Calculated properties

At the PBE level, monoclinic Si5GeP8 [Pm] ((010) plane strained biaxially by +1.5%) shows a lattice constant a of 9.752 Å, a b-axis length of 3.590 Å, a cell parameter along the c axis of 9.775 Å, a density of 2.575 g/cm³, a nearest-neighbor distance averaged over all atoms of 2.269 Å and a minimum first-shell distance around Ge of 2.351 Å. According to PBE, a sheet of Zr2VWSe8 (+2.4% biaxial strain in its plane) (remark: not the ground state) has a vacuum work function of 5.26 eV. According to rVV10, monoclinic WMo3 [P2/m] has a mean density of states in a window of roughly ±0.2 eV centred on EF of 0.572 states/eV per atom and an average Fermi velocity of 6.911 10⁵ m/s. According to r2SCAN, ZrGeO4 [P-4m2] (on the lattice of ZrTiO4) has a nearest-neighbor distance averaged over all atoms of 1.967 Å and a mean bond length between the Ge site and its 4 nearest neighbours of 1.939 Å. According to PBEsol, rhombohedral bismuth scandate [R3m] has a formation energy of -2.39 eV atom⁻¹. At the SevenNet-0 (machine-learned potential) level, tetragonal WMoO6 [P4mm] (under an applied pressure of 4.5 GPa) shows a lowest optical phonon frequency at Γ (imaginary shown as negative) of -91.26 cm⁻¹. At the HSE03 level, monoclinic indium tantalate [P2/c] (in the GdTaO4 lattice) shows a computed band-gap energy of 4.22 eV. According to PBEsol, tetragonal Sc2InN3 [I4/mmm] (-2.25% strain applied along the [001] axis) (remark: without LO-TO splitting) has a top zone-centre optical mode of 607 cm⁻¹. According to r2SCAN, monoclinic Cu4In3AlO8 [P2/m] (under an applied pressure of 2 GPa) has a d_max from O to its first coordination shell of 2.214 Å and a ΔV/V of -1.381 %. At the LDA+SOC level, an ultrathin sheet of TiSnSe4 (remark: doubtful) shows a mean density of states in a window of roughly ±0.2 eV centred on EF of 0.214 states/eV per atom. According to WC, hcp lanthanum [P63/mmc] has a mean density of states in a window of roughly ±0.2 eV centred on EF of 1.852 states/eV per atom and an average Fermi velocity of 3.372 10⁵ m/s. At the PET-OMat-S (machine-learned potential) level, hexagonal RhCo [P-6m2] ((0001) plane strained biaxially by +1%) shows a strain energy per atom of 2.683 meV per atom and a mean in-plane stress (negative in compression) of 3.287 GPa. As measured, Cu (Fm-3m) has a shear modulus of 45 GPa (fcc), a Young's modulus of 124 GPa (fcc), a C11 of 168 GPa (fcc, single crystal, 298 K), a C12 of 119.9 GPa (single crystal, 298 K), a C44 of 75.4 GPa (cubic, single crystal, 298 K) and a Poisson's ratio of 0.35 (annealed). According to GFN1-xTB (tight binding), cubic copper [Fm-3m] has a GH of 18.21 GPa, a Young's modulus E in the Hill approximation of 50.41 GPa, a C11 of 87.97 GPa, a C12 of 64.58 GPa, a C44 of 24.51 GPa and a Voigt-Reuss-Hill Poisson ratio ν_VRH of 0.384. Experimentally, SnO2 (P42/mnm) has a band gap of 3.6 eV (tetragonal). At the GLLB-SC level, cassiterite (tin dioxide) shows a computed smallest direct gap of 3.023 eV. Experiment gives IrAl (Pm-3m) a = 2.977 Å (B2) and a density of 13.709 g/cm³ (X-ray). According to PBEsol, B2 IrAl [Pm-3m] has a lattice constant a of 2.993 Å, a density of 13.57 g/cm³ and a nearest-neighbor distance averaged over all atoms of 2.592 Å. According to PBE+D3, rhombohedral aluminum oxide [R3m] (+2.4% strain applied along the [0001] axis) (remark: doubtful) has a strain energy per atom of 5.794 meV per atom and a longitudinal stress in uniaxial tension (+) or compression (−) of 8.294 GPa.